First-principles data

Mg2 Se1 Te5 Zn4 (P3m1), neutral Te vacancy (site 4 of 5), 36-atom cell by PBEsol => calculated widest DOS gap near the Fermi level EF 0.884 eV, calculated E_gap (HOMO-LUMO) 0.884 eV
As2 Ge2 Te5 (P-3m1) by HSE06 => calculated widest DOS gap near the Fermi level EF 0.510 eV, calculated E_gap (HOMO-LUMO) 0.510 eV